Simulation summary

Calculations on Tl2SrTe2 (R-3m) (start: r²SCAN) with GW (G0W0@r²SCAN) yield a calculated VBM–CBM gap of 1.93 eV.
Calculations on HfO₈Pb₃ (P2, monoclinic) with HSE06 yield a calculated VBM–CBM gap of 1.73 eV.
With HSE06, we obtain for AlB₂BiO₆ (P6₃/m, hexagonal) a calculated VBM–CBM gap of 5.40 eV.
With r2SCAN, we obtain for TaWReC2N (Amm2) a calculated VBM–CBM gap of 0.00 eV.
With HSE06, we obtain for PrO(NO3) (P-62c) (remark: 4f levels left out) a calculated VBM–CBM gap of 3.23 eV.
Calculations on Al₂AsP (P3m1, trigonal) with HSE06 yield a calculated VBM–CBM gap of 2.40 eV.
Calculations on C₈W₂Y₄Zr₅ (C2/m, monoclinic) with r2SCAN yield a calculated VBM–CBM gap of 0.00 eV.
Calculations on Cs2AgAsTe4 (Fddd) with HSE06 yield a calculated VBM–CBM gap of 0.38 eV.
Calculations on FGeLiO₂ (Pnma, orthorhombic) with r²SCAN+rVV10 yield a calculated VBM–CBM gap of 3.42 eV.
Calculations on B₆CuGe (Cmce, orthorhombic) with DD-RSH-CAM with spin-orbit coupling yield a calculated VBM–CBM gap of 1.78 eV.
With r2SCAN, we obtain for Ni₁₅Ta₄W (I4/m, tetragonal) a calculated VBM–CBM gap of 0.00 eV.
Calculations on As₄Ca₃Ge₄Ir₈ (P4/mmm, tetragonal) with PBEsol yield a calculated VBM–CBM gap of 0.00 eV.
With r2SCAN, we obtain for C₄NTi₄W (R3̄m, rhombohedral) a calculated VBM–CBM gap of 0.00 eV.
With r²SCAN+D4, we obtain for BMoTe₃ (P3̄m1, trigonal) a calculated VBM–CBM gap of 0.95 eV.
With HSEsol, we obtain for Ca₂Li₄MgN₆Si₂ (C2/m, monoclinic) a calculated VBM–CBM gap of 4.53 eV.
Calculations on AlN (Fm3̄m, cubic) with HSE06 yield a calculated VBM–CBM gap of 6.08 eV. Experiment gives AlN (adamantine, P63mc) a band gap of 6.2 eV (300 K).
Calculations on Ga4Sb2O9 (Pbam) with DD-RSH-CAM with spin-orbit coupling yield a calculated VBM–CBM gap of 4.99 eV.
With HSE06, we obtain for Br₂Sc (P6₃/mmc, hexagonal) a calculated VBM–CBM gap of 0.82 eV.
With HSE06, we obtain for In7AlAs8 (C2) a calculated VBM–CBM gap of 0.71 eV.
With HSE06, we obtain for Mg7TeI12 (R-3) a calculated VBM–CBM gap of 3.40 eV.
Calculations on Bi₃F₁₃I₂Sb₂ (Cc, monoclinic) with G0W0 with spin-orbit coupling yield a calculated VBM–CBM gap of 3.62 eV.
Calculations on Mg3Rh2Cu2CdSb4 (Pm) with HSE06 yield a calculated VBM–CBM gap of 0.00 eV.
With HSE06, we obtain for BeCaCdF₄O₄S (Amm2, orthorhombic) a calculated VBM–CBM gap of 5.86 eV.
Calculations on Zn4S3Cl2 (Pmn21) with r²SCAN+rVV10 yield a calculated VBM–CBM gap of 2.34 eV.
Calculations on AsCs₃O₃ (R3̄c, rhombohedral) with r²SCAN0 yield a calculated VBM–CBM gap of 4.15 eV.
With HSE06, we obtain for CFInN₂ (Cmmm, orthorhombic) a calculated VBM–CBM gap of 2.23 eV.
With HSE06, we obtain for F₃Sn (C2/c, monoclinic) a calculated VBM–CBM gap of 4.95 eV.
Calculations on Ni₂O₁₂Pd₅ (P2/m, monoclinic) with r²SCAN+U yield a calculated VBM–CBM gap of 0.66 eV.
With HSE06+D3, we obtain for BiBrS₁₃Ti₆ (R3, rhombohedral) a calculated VBM–CBM gap of 1.45 eV.
With HSE06, we obtain for double perovskite La₂LiO₆Sb a calculated VBM–CBM gap of 6.07 eV.
With HSE06, we obtain for Zr2N2Po (P-3m1) a calculated VBM–CBM gap of 0.00 eV.
With HSE06, we obtain for AlFeNbOs (F4̄3m, cubic) a calculated VBM–CBM gap of 0.90 eV.